DFT results

Within Boltzmann equation in r2SCAN, with Pr's mass set to 209, PrAsO4 (I4_1/amd) (temperature: 300, mass of: Pr, mass: 209.0) is found to have a coherence fraction κ_C/(κ_P + κ_C) at 300 K from r2SCAN BTE calculations with one element's mass modified of 2.00 %, a Γ_4ph/Γ_total of heat-carrying phonons at 300 K (r2SCAN, BTE, mass of one element changed) of 6.0 %, a phonon mean free path at 50% cumulative lattice thermal conductivity at 300 K (BTE, r2SCAN, one element's mass changed) of 59.7 nm, a BTE-calculated LTC along the a axis at 300 K using r2SCAN with one element assigned a different mass of 9.50 W/m·K, a phonon thermal conductivity along the b axis at T = 300 K from r²SCAN Boltzmann transport calculations with the mass of one atomic species modified of 9.50 W/m·K and a phonon thermal conductivity in the c direction at 300 K from the BTE with r2SCAN force constants and one element assigned a different mass of 12.49 W/m·K.
Within Boltzmann equation in r2SCAN, with Cu's mass set to 107.9, Cu2GaAlO4 (P-3m1) (temperature: 300, mass of: Cu, mass: 107.9) is found to have a coherence fraction κ_C/(κ_P + κ_C) at 300 K from r2SCAN BTE calculations with one element's mass modified of 1.00 %, a Γ_4ph/Γ_total of heat-carrying phonons at 300 K (r2SCAN, BTE, mass of one element changed) of 9.0 %, a phonon mean free path at 50% cumulative lattice thermal conductivity at 300 K (BTE, r2SCAN, one element's mass changed) of 122.8 nm, a BTE-calculated LTC along the a axis at 300 K using r2SCAN with one element assigned a different mass of 32.24 W/m·K, a phonon thermal conductivity along the b axis at T = 300 K from r²SCAN Boltzmann transport calculations with the mass of one atomic species modified of 32.24 W/m·K and a phonon thermal conductivity in the c direction at 300 K from the BTE with r2SCAN force constants and one element assigned a different mass of 53.06 W/m·K.
Within Boltzmann equation in r2SCAN, with Ga's mass set to 27, Y3GaO6 (Cmc2_1) (temperature: 300, mass of: Ga, mass: 27.0) is found to have a coherence fraction κ_C/(κ_P + κ_C) at 300 K from r2SCAN BTE calculations with one element's mass modified of 7.62 %, a Γ_4ph/Γ_total of heat-carrying phonons at 300 K (r2SCAN, BTE, mass of one element changed) of 4.7 %, a phonon mean free path at 50% cumulative lattice thermal conductivity at 300 K (BTE, r2SCAN, one element's mass changed) of 49.0 nm, a BTE-calculated LTC along the a axis at 300 K using r2SCAN with one element assigned a different mass of 5.55 W/m·K, a phonon thermal conductivity along the b axis at T = 300 K from r²SCAN Boltzmann transport calculations with the mass of one atomic species modified of 4.48 W/m·K and a phonon thermal conductivity in the c direction at 300 K from the BTE with r2SCAN force constants and one element assigned a different mass of 7.09 W/m·K.
Within Boltzmann equation in r2SCAN, with Hf's mass set to 24.3, MgHfO3 (R-3) (temperature: 300, mass of: Hf, mass: 24.3) is found to have a coherence fraction κ_C/(κ_P + κ_C) at 300 K from r2SCAN BTE calculations with one element's mass modified of 3.85 %, a Γ_4ph/Γ_total of heat-carrying phonons at 300 K (r2SCAN, BTE, mass of one element changed) of 5.3 %, a phonon mean free path at 50% cumulative lattice thermal conductivity at 300 K (BTE, r2SCAN, one element's mass changed) of 41.6 nm, a BTE-calculated LTC along the a axis at 300 K using r2SCAN with one element assigned a different mass of 13.45 W/m·K, a phonon thermal conductivity along the b axis at T = 300 K from r²SCAN Boltzmann transport calculations with the mass of one atomic species modified of 13.45 W/m·K and a phonon thermal conductivity in the c direction at 300 K from the BTE with r2SCAN force constants and one element assigned a different mass of 12.49 W/m·K.
matlockite-type BiOI (temperature: 300, mass of: Bi, mass: 138.9) was studied in Boltzmann equation in r2SCAN+rVV10, with Bi's mass set to 138.9, where its coherence fraction κ_C/(κ_P + κ_C) at 300 K from r2SCAN BTE calculations with one element's mass modified equals 4.00 %, its Γ_4ph/Γ_total of heat-carrying phonons at 300 K (r2SCAN, BTE, mass of one element changed) equals 17.6 %, its phonon mean free path at 50% cumulative lattice thermal conductivity at 300 K (BTE, r2SCAN, one element's mass changed) equals 21.9 nm, its BTE-calculated LTC along the a axis at 300 K using r2SCAN with one element assigned a different mass equals 4.68 W/m·K, its phonon thermal conductivity along the b axis at T = 300 K from r²SCAN Boltzmann transport calculations with the mass of one atomic species modified equals 4.68 W/m·K and its phonon thermal conductivity in the c direction at 300 K from the BTE with r2SCAN force constants and one element assigned a different mass equals 0.56 W/m·K.
Within Boltzmann equation in r2SCAN, with Ge's mass set to 28.1, Zn2Ge2AsP3 (C2) (temperature: 300, mass of: Ge, mass: 28.1) is found to have a coherence fraction κ_C/(κ_P + κ_C) at 300 K from r2SCAN BTE calculations with one element's mass modified of 0.39 %, a Γ_4ph/Γ_total of heat-carrying phonons at 300 K (r2SCAN, BTE, mass of one element changed) of 5.9 %, a phonon mean free path at 50% cumulative lattice thermal conductivity at 300 K (BTE, r2SCAN, one element's mass changed) of 407.4 nm, a BTE-calculated LTC along the a axis at 300 K using r2SCAN with one element assigned a different mass of 22.38 W/m·K, a phonon thermal conductivity along the b axis at T = 300 K from r²SCAN Boltzmann transport calculations with the mass of one atomic species modified of 19.50 W/m·K and a phonon thermal conductivity in the c direction at 300 K from the BTE with r2SCAN force constants and one element assigned a different mass of 23.93 W/m·K.
ordered Ga0.5Al0.5Sb (R3m) (temperature: 300, mass of: Sb, mass: 74.9) was studied in Boltzmann equation in r2SCAN, with Sb's mass set to 74.9, where its coherence fraction κ_C/(κ_P + κ_C) at 300 K from r2SCAN BTE calculations with one element's mass modified equals 0.17 %, its Γ_4ph/Γ_total of heat-carrying phonons at 300 K (r2SCAN, BTE, mass of one element changed) equals 11.9 %, its phonon mean free path at 50% cumulative lattice thermal conductivity at 300 K (BTE, r2SCAN, one element's mass changed) equals 247.4 nm, its BTE-calculated LTC along the a axis at 300 K using r2SCAN with one element assigned a different mass equals 33.86 W/m·K, its phonon thermal conductivity along the b axis at T = 300 K from r²SCAN Boltzmann transport calculations with the mass of one atomic species modified equals 33.86 W/m·K and its phonon thermal conductivity in the c direction at 300 K from the BTE with r2SCAN force constants and one element assigned a different mass equals 27.74 W/m·K.
Within Boltzmann equation in r2SCAN, with In's mass set to 69.7, InAsO4 (P2_1/c) (temperature: 300, mass of: In, mass: 69.7) is found to have a coherence fraction κ_C/(κ_P + κ_C) at 300 K from r2SCAN BTE calculations with one element's mass modified of 4.60 %, a Γ_4ph/Γ_total of heat-carrying phonons at 300 K (r2SCAN, BTE, mass of one element changed) of 4.5 %, a phonon mean free path at 50% cumulative lattice thermal conductivity at 300 K (BTE, r2SCAN, one element's mass changed) of 23.3 nm, a BTE-calculated LTC along the a axis at 300 K using r2SCAN with one element assigned a different mass of 10.13 W/m·K, a phonon thermal conductivity along the b axis at T = 300 K from r²SCAN Boltzmann transport calculations with the mass of one atomic species modified of 10.08 W/m·K and a phonon thermal conductivity in the c direction at 300 K from the BTE with r2SCAN force constants and one element assigned a different mass of 10.59 W/m·K.
Ruddlesden-Popper Ba2SnO4 (I4/mmm) (temperature: 300, mass of: Sn, mass: 300.0) was studied in Boltzmann equation in r2SCAN, with Sn's mass set to 300, where its coherence fraction κ_C/(κ_P + κ_C) at 300 K from r2SCAN BTE calculations with one element's mass modified equals 3.10 %, its Γ_4ph/Γ_total of heat-carrying phonons at 300 K (r2SCAN, BTE, mass of one element changed) equals 7.8 %, its phonon mean free path at 50% cumulative lattice thermal conductivity at 300 K (BTE, r2SCAN, one element's mass changed) equals 34.8 nm, its BTE-calculated LTC along the a axis at 300 K using r2SCAN with one element assigned a different mass equals 7.02 W/m·K, its phonon thermal conductivity along the b axis at T = 300 K from r²SCAN Boltzmann transport calculations with the mass of one atomic species modified equals 7.02 W/m·K and its phonon thermal conductivity in the c direction at 300 K from the BTE with r2SCAN force constants and one element assigned a different mass equals 4.55 W/m·K.
ordered Mg0.5Hg0.5Te (I-42d) (temperature: 300, mass of: Hg, mass: 9.0) was studied in Boltzmann equation in r2SCAN+rVV10, with Hg's mass set to 9, where its coherence fraction κ_C/(κ_P + κ_C) at 300 K from r2SCAN BTE calculations with one element's mass modified equals 7.85 %, its Γ_4ph/Γ_total of heat-carrying phonons at 300 K (r2SCAN, BTE, mass of one element changed) equals 31.5 %, its phonon mean free path at 50% cumulative lattice thermal conductivity at 300 K (BTE, r2SCAN, one element's mass changed) equals 84.0 nm, its BTE-calculated LTC along the a axis at 300 K using r2SCAN with one element assigned a different mass equals 2.63 W/m·K, its phonon thermal conductivity along the b axis at T = 300 K from r²SCAN Boltzmann transport calculations with the mass of one atomic species modified equals 2.63 W/m·K and its phonon thermal conductivity in the c direction at 300 K from the BTE with r2SCAN force constants and one element assigned a different mass equals 2.41 W/m·K.
Within Boltzmann equation in r2SCAN, with Li's mass set to 23, Li4GeO4 (Cmcm) (temperature: 300, mass of: Li, mass: 23.0) is found to have a coherence fraction κ_C/(κ_P + κ_C) at 300 K from r2SCAN BTE calculations with one element's mass modified of 9.00 %, a Γ_4ph/Γ_total of heat-carrying phonons at 300 K (r2SCAN, BTE, mass of one element changed) of 6.0 %, a phonon mean free path at 50% cumulative lattice thermal conductivity at 300 K (BTE, r2SCAN, one element's mass changed) of 27.8 nm, a BTE-calculated LTC along the a axis at 300 K using r2SCAN with one element assigned a different mass of 6.40 W/m·K, a phonon thermal conductivity along the b axis at T = 300 K from r²SCAN Boltzmann transport calculations with the mass of one atomic species modified of 6.79 W/m·K and a phonon thermal conductivity in the c direction at 300 K from the BTE with r2SCAN force constants and one element assigned a different mass of 8.55 W/m·K.
Within Boltzmann equation in r2SCAN+rVV10, with Hg's mass set to 112.4, MgHg2CdS4 (I-42m) (temperature: 300, mass of: Hg, mass: 112.4) is found to have a coherence fraction κ_C/(κ_P + κ_C) at 300 K from r2SCAN BTE calculations with one element's mass modified of 13.50 %, a Γ_4ph/Γ_total of heat-carrying phonons at 300 K (r2SCAN, BTE, mass of one element changed) of 44.1 %, a phonon mean free path at 50% cumulative lattice thermal conductivity at 300 K (BTE, r2SCAN, one element's mass changed) of 13.3 nm, a BTE-calculated LTC along the a axis at 300 K using r2SCAN with one element assigned a different mass of 1.12 W/m·K, a phonon thermal conductivity along the b axis at T = 300 K from r²SCAN Boltzmann transport calculations with the mass of one atomic species modified of 1.12 W/m·K and a phonon thermal conductivity in the c direction at 300 K from the BTE with r2SCAN force constants and one element assigned a different mass of 0.79 W/m·K.
Within Boltzmann equation in r2SCAN+rVV10, with Br's mass set to 126.9, PbFCl-type BiOBr (temperature: 300, mass of: Br, mass: 126.9) is found to have a coherence fraction κ_C/(κ_P + κ_C) at 300 K from r2SCAN BTE calculations with one element's mass modified of 3.29 %, a Γ_4ph/Γ_total of heat-carrying phonons at 300 K (r2SCAN, BTE, mass of one element changed) of 14.6 %, a phonon mean free path at 50% cumulative lattice thermal conductivity at 300 K (BTE, r2SCAN, one element's mass changed) of 29.1 nm, a BTE-calculated LTC along the a axis at 300 K using r2SCAN with one element assigned a different mass of 5.46 W/m·K, a phonon thermal conductivity along the b axis at T = 300 K from r²SCAN Boltzmann transport calculations with the mass of one atomic species modified of 5.46 W/m·K and a phonon thermal conductivity in the c direction at 300 K from the BTE with r2SCAN force constants and one element assigned a different mass of 0.86 W/m·K.
Within Boltzmann equation in r2SCAN+rVV10, with Sb's mass set to 74.9, ordered GaSb0.25P0.75 (Amm2) (temperature: 300, mass of: Sb, mass: 74.9) is found to have a coherence fraction κ_C/(κ_P + κ_C) at 300 K from r2SCAN BTE calculations with one element's mass modified of 0.29 %, a Γ_4ph/Γ_total of heat-carrying phonons at 300 K (r2SCAN, BTE, mass of one element changed) of 9.9 %, a phonon mean free path at 50% cumulative lattice thermal conductivity at 300 K (BTE, r2SCAN, one element's mass changed) of 305.2 nm, a BTE-calculated LTC along the a axis at 300 K using r2SCAN with one element assigned a different mass of 35.02 W/m·K, a phonon thermal conductivity along the b axis at T = 300 K from r²SCAN Boltzmann transport calculations with the mass of one atomic species modified of 29.79 W/m·K and a phonon thermal conductivity in the c direction at 300 K from the BTE with r2SCAN force constants and one element assigned a different mass of 28.87 W/m·K.
Within Boltzmann equation in r2SCAN+rVV10, with Zn's mass set to 200.6, ZnGa4Sb4Te (R3m) (temperature: 300, grain: 20, mass of: Zn, mass: 200.6) is found to have a coherence fraction κ_C/(κ_P + κ_C) at 300 K from r2SCAN BTE calculations with one element's mass modified of 0.81 %, a Γ_4ph/Γ_total of heat-carrying phonons at 300 K (r2SCAN, BTE, mass of one element changed) of 14.5 %, a phonon mean free path at 50% cumulative lattice thermal conductivity at 300 K (BTE, r2SCAN, one element's mass changed) of 88.7 nm, a BTE-calculated LTC along the a axis at 300 K using r2SCAN with one element assigned a different mass of 12.56 W/m·K, a phonon thermal conductivity along the b axis at T = 300 K from r²SCAN Boltzmann transport calculations with the mass of one atomic species modified of 12.56 W/m·K and a phonon thermal conductivity in the c direction at 300 K from the BTE with r2SCAN force constants and one element assigned a different mass of 6.07 W/m·K.
Within Boltzmann equation in r2SCAN+D4, with Ga's mass set to 27, GaS (R3m) (temperature: 300, mass of: Ga, mass: 27.0) is found to have a coherence fraction κ_C/(κ_P + κ_C) at 300 K from r2SCAN BTE calculations with one element's mass modified of 0.10 %, a Γ_4ph/Γ_total of heat-carrying phonons at 300 K (r2SCAN, BTE, mass of one element changed) of 9.6 %, a phonon mean free path at 50% cumulative lattice thermal conductivity at 300 K (BTE, r2SCAN, one element's mass changed) of 113.4 nm, a BTE-calculated LTC along the a axis at 300 K using r2SCAN with one element assigned a different mass of 60.42 W/m·K, a phonon thermal conductivity along the b axis at T = 300 K from r²SCAN Boltzmann transport calculations with the mass of one atomic species modified of 60.42 W/m·K and a phonon thermal conductivity in the c direction at 300 K from the BTE with r2SCAN force constants and one element assigned a different mass of 3.03 W/m·K.
Within Boltzmann equation in r2SCAN, with Si's mass set to 118.7, Ag2ZnSiTe4 (I-4) (temperature: 300, mass of: Si, mass: 118.7) is found to have a coherence fraction κ_C/(κ_P + κ_C) at 300 K from r2SCAN BTE calculations with one element's mass modified of 6.28 %, a Γ_4ph/Γ_total of heat-carrying phonons at 300 K (r2SCAN, BTE, mass of one element changed) of 22.5 %, a phonon mean free path at 50% cumulative lattice thermal conductivity at 300 K (BTE, r2SCAN, one element's mass changed) of 60.6 nm, a BTE-calculated LTC along the a axis at 300 K using r2SCAN with one element assigned a different mass of 1.36 W/m·K, a phonon thermal conductivity along the b axis at T = 300 K from r²SCAN Boltzmann transport calculations with the mass of one atomic species modified of 1.36 W/m·K and a phonon thermal conductivity in the c direction at 300 K from the BTE with r2SCAN force constants and one element assigned a different mass of 1.31 W/m·K.
Within Boltzmann equation in r2SCAN, with La's mass set to 45, La3Al5O12 garnet (temperature: 300, grain: 20, mass of: La, mass: 45.0) is found to have a coherence fraction κ_C/(κ_P + κ_C) at 300 K from r2SCAN BTE calculations with one element's mass modified of 16.36 %, a Γ_4ph/Γ_total of heat-carrying phonons at 300 K (r2SCAN, BTE, mass of one element changed) of 2.1 %, a phonon mean free path at 50% cumulative lattice thermal conductivity at 300 K (BTE, r2SCAN, one element's mass changed) of 66.5 nm, a BTE-calculated LTC along the a axis at 300 K using r2SCAN with one element assigned a different mass of 8.96 W/m·K, a phonon thermal conductivity along the b axis at T = 300 K from r²SCAN Boltzmann transport calculations with the mass of one atomic species modified of 8.96 W/m·K and a phonon thermal conductivity in the c direction at 300 K from the BTE with r2SCAN force constants and one element assigned a different mass of 8.96 W/m·K.
Hg2CdZnS4 (I-42m) (temperature: 300, mass of: Hg, mass: 112.4) was studied in Boltzmann equation in r2SCAN+rVV10, with Hg's mass set to 112.4, where its coherence fraction κ_C/(κ_P + κ_C) at 300 K from r2SCAN BTE calculations with one element's mass modified equals 12.85 %, its Γ_4ph/Γ_total of heat-carrying phonons at 300 K (r2SCAN, BTE, mass of one element changed) equals 43.5 %, its phonon mean free path at 50% cumulative lattice thermal conductivity at 300 K (BTE, r2SCAN, one element's mass changed) equals 6.6 nm, its BTE-calculated LTC along the a axis at 300 K using r2SCAN with one element assigned a different mass equals 1.26 W/m·K, its phonon thermal conductivity along the b axis at T = 300 K from r²SCAN Boltzmann transport calculations with the mass of one atomic species modified equals 1.26 W/m·K and its phonon thermal conductivity in the c direction at 300 K from the BTE with r2SCAN force constants and one element assigned a different mass equals 0.86 W/m·K.
Within Boltzmann equation in r2SCAN, with Zn's mass set to 47.4, ZnBe2Te3 (Cc) (temperature: 300, mass of: Zn, mass: 47.4) is found to have a coherence fraction κ_C/(κ_P + κ_C) at 300 K from r2SCAN BTE calculations with one element's mass modified of 0.52 %, a Γ_4ph/Γ_total of heat-carrying phonons at 300 K (r2SCAN, BTE, mass of one element changed) of 8.0 %, a phonon mean free path at 50% cumulative lattice thermal conductivity at 300 K (BTE, r2SCAN, one element's mass changed) of 222.7 nm, a BTE-calculated LTC along the a axis at 300 K using r2SCAN with one element assigned a different mass of 22.85 W/m·K, a phonon thermal conductivity along the b axis at T = 300 K from r²SCAN Boltzmann transport calculations with the mass of one atomic species modified of 20.35 W/m·K and a phonon thermal conductivity in the c direction at 300 K from the BTE with r2SCAN force constants and one element assigned a different mass of 22.47 W/m·K.
ThOSe (P4/nmm) (temperature: 300, mass of: Se, mass: 32.1) was studied in Boltzmann equation in r2SCAN, with Se's mass set to 32.1, where its coherence fraction κ_C/(κ_P + κ_C) at 300 K from r2SCAN BTE calculations with one element's mass modified equals 1.44 %, its Γ_4ph/Γ_total of heat-carrying phonons at 300 K (r2SCAN, BTE, mass of one element changed) equals 3.8 %, its phonon mean free path at 50% cumulative lattice thermal conductivity at 300 K (BTE, r2SCAN, one element's mass changed) equals 47.1 nm, its BTE-calculated LTC along the a axis at 300 K using r2SCAN with one element assigned a different mass equals 9.84 W/m·K, its phonon thermal conductivity along the b axis at T = 300 K from r²SCAN Boltzmann transport calculations with the mass of one atomic species modified equals 9.84 W/m·K and its phonon thermal conductivity in the c direction at 300 K from the BTE with r2SCAN force constants and one element assigned a different mass equals 4.64 W/m·K.
chalcopyrite CuBSe2 (I-42d) (temperature: 300, mass of: B, mass: 1.0) was studied in Boltzmann equation in r2SCAN, with B's mass set to 1, where its coherence fraction κ_C/(κ_P + κ_C) at 300 K from r2SCAN BTE calculations with one element's mass modified equals 2.15 %, its Γ_4ph/Γ_total of heat-carrying phonons at 300 K (r2SCAN, BTE, mass of one element changed) equals 6.8 %, its phonon mean free path at 50% cumulative lattice thermal conductivity at 300 K (BTE, r2SCAN, one element's mass changed) equals 118.2 nm, its BTE-calculated LTC along the a axis at 300 K using r2SCAN with one element assigned a different mass equals 7.22 W/m·K, its phonon thermal conductivity along the b axis at T = 300 K from r²SCAN Boltzmann transport calculations with the mass of one atomic species modified equals 7.22 W/m·K and its phonon thermal conductivity in the c direction at 300 K from the BTE with r2SCAN force constants and one element assigned a different mass equals 8.50 W/m·K.
Within Boltzmann equation in r2SCAN+rVV10, with Sn's mass set to 28.1, Al2Sn4O11 (P-1) (temperature: 300, mass of: Sn, mass: 28.1) is found to have a coherence fraction κ_C/(κ_P + κ_C) at 300 K from r2SCAN BTE calculations with one element's mass modified of 3.00 %, a Γ_4ph/Γ_total of heat-carrying phonons at 300 K (r2SCAN, BTE, mass of one element changed) of 5.0 %, a phonon mean free path at 50% cumulative lattice thermal conductivity at 300 K (BTE, r2SCAN, one element's mass changed) of 66.2 nm, a BTE-calculated LTC along the a axis at 300 K using r2SCAN with one element assigned a different mass of 19.92 W/m·K, a phonon thermal conductivity along the b axis at T = 300 K from r²SCAN Boltzmann transport calculations with the mass of one atomic species modified of 23.59 W/m·K and a phonon thermal conductivity in the c direction at 300 K from the BTE with r2SCAN force constants and one element assigned a different mass of 18.33 W/m·K.
Within Boltzmann equation in r2SCAN+rVV10, with Li's mass set to 63.5, chalcopyrite LiAlTe2 (temperature: 300, mass of: Li, mass: 63.5) is found to have a coherence fraction κ_C/(κ_P + κ_C) at 300 K from r2SCAN BTE calculations with one element's mass modified of 2.18 %, a Γ_4ph/Γ_total of heat-carrying phonons at 300 K (r2SCAN, BTE, mass of one element changed) of 14.4 %, a phonon mean free path at 50% cumulative lattice thermal conductivity at 300 K (BTE, r2SCAN, one element's mass changed) of 79.5 nm, a BTE-calculated LTC along the a axis at 300 K using r2SCAN with one element assigned a different mass of 3.45 W/m·K, a phonon thermal conductivity along the b axis at T = 300 K from r²SCAN Boltzmann transport calculations with the mass of one atomic species modified of 3.45 W/m·K and a phonon thermal conductivity in the c direction at 300 K from the BTE with r2SCAN force constants and one element assigned a different mass of 4.12 W/m·K.